Calculated properties

When Ac2OsO6 (space group P21/c) is calculated with r2SCAN meta-GGA, the distance to the next valence band of its spin is 0.03 eV.
When phenacite-type Ge$_{3}$N$_{4}$ is calculated with r2SCAN+SOC, the valence spin splitting is 0.00 meV, the valence spin splitting coefficient α is 0.00 eV Å, the conduction spin splitting is 0.00 meV and the conduction spin splitting coefficient α is 0.00 eV Å.